Computed values

thortveitite-type Sc2Ge2O7 (C2/m) was studied in HSE06 hybrid DFT, where its calculated least direct gap equals 6.37 eV and its calculated band gap with spin-orbit coupling equals 6.34 eV. Within r²SCAN+rVV10, Pd(IO3)2 (Pbca) is found to have a calculated band gap of 1.4 eV. The (001) facet of Nb3Cu2 (I4/mmm) was studied in RPBE, where its adsorption energy of H by RPBE equals -0.44 eV, its adsorption energy of N by RPBE equals -1.25 eV and its adsorption energy of H less that of N by RPBE equals 0.807 eV. Within DFT (PBEsol), interstitial Al in Pd5Si (C2/m) (remark: with one Pd atom pushed out of its site) is found to have a binding energy of one added Al atom of 0.55 eV, a voltage for one added Al atom of 0.18 V and a volume that one added Al atom takes up of 21.0 Å³. A neutral Cu vacancy in La2Cu2Ag (P4/mbm) (Cu-rich) was studied in r2SCAN meta-GGA, where its formation energy equals 0.3 eV. The (051) facet of ZrBi2 (Pnnm) was studied in r2SCAN meta-GGA, where its work function equals 4.2 eV. Within an optimally tuned hybrid (PBE-based, with a spin-orbit correction), NaInTe2 (I4/mcm) is found to have a calculated excess of the least direct gap over the band gap, by the optimally tuned hybrid of 0.30 eV. Within r2SCAN meta-GGA, AgInSe2 (R-3m) is found to have a net magnetic moment of 0.0 μB per atom. Fe6RhAl (P4/mmm) was studied in r2SCAN meta-GGA, where its bulk modulus equals 174 GPa. The (110) facet of LiZrGe (P4/nmm) was studied in r2SCAN meta-GGA, where its work function equals 3.2 eV. Within r2SCAN meta-GGA, LiNiSb2 (P-3m1) is found to have a mean energy of a set of vacancies of 1.00 eV. MgGa2O4 (P2_1/c) was studied in r2SCAN meta-GGA, where its volume equals 12 Å³ per atom. B2 MgHg was studied in r²SCAN with the RPA's correction, where its mean energy of a set of vacancies with the RPA's correction equals 0.51 eV. A neutral S vacancy in Y8As3S4 (C2/m) (S-rich growth conditions) was studied in r2SCAN meta-GGA, where its formation energy equals 4.9 eV. Within derived from a search for surface states (r²SCAN), SrAlSiN3 (P2_1) (remark: may differ on a face or cut of like energy) is found to have a share of the crystal's semilocal gap that the face keeps of 69 %. Within the study of doping limits (r²SCAN+rVV10, against HSE06's band edges), In2SnTe (I-42d) is found to have a p-type doping limit above the valence-band top of 0.09 eV and a n-type doping limit below the conduction-band bottom of -0.42 eV.